DFT results

monoclinic BaP3 in P21/c, No. 14, at 300 K | r²SCAN+rVV10 | a-axis κph within one 100 nm crystallite: 1.4 W m-1 K-1 | lattice thermal conductivity along the b axis within a single 100 nm grain: 1.1 W m-1 K-1 | c-axis κph within one 100 nm crystallite: 1.5 W m-1 K-1
orthorhombic Na4Mn2O5 in Fddd, No. 70, at 600 K | r²SCAN+U | a-axis κph within one 100 nm crystallite: 6.4 W m-1 K-1 | lattice thermal conductivity along the b axis within a single 100 nm grain: 2.2 W m-1 K-1 | c-axis κph within one 100 nm crystallite: 2.8 W m-1 K-1